At the HSE06 level, a Ga dangling bond with three N back-bonds plus an added O atom near the interface between SiO2 and the polar faces of Al0.25Ga0.75N (0.6 Å into the Al0.25Ga0.75N from interface 1, the metal face, (0001), of Al0.25Ga0.75N against SiO2) (remark: one site in one model; the site was built around H, so may be tight; a lower structure may be missing; the passivant also bonds to other atoms; not checked against measurements) shows a passivation energy ΔE_pass w.r.t. molecular O2 at E_F − E_VBM = E_g/2 in Al0.25Ga0.75N (< 0 if exothermic) of -0.94 eV and a passivation reaction energy (negative if exothermic) from H2O, releasing H2 (Fermi level at mid-gap of Al0.25Ga0.75N) of 1.68 eV.
According to HISS, a Si dangling bond with three N back-bonds plus an added O atom near the interface between Si3N4 and the polar faces of GaN (1.0 Å into the amorphous Si3N4 from interface 2, the N face, (000-1), of GaN against Si3N4) (remark: one site in one model; the site was built around H, so may be tight; a lower structure may be missing; the passivant also bonds to other atoms; its rebonding leaves an atom further out short of a bond; not checked against measurements) has a passivation energy ΔE_pass w.r.t. molecular O2 at E_F − E_VBM = E_g/2 in GaN (< 0 if exothermic) of -2.83 eV and a passivation reaction energy (negative if exothermic) from H2O, releasing H2 (Fermi level at mid-gap of GaN) of -0.07 eV.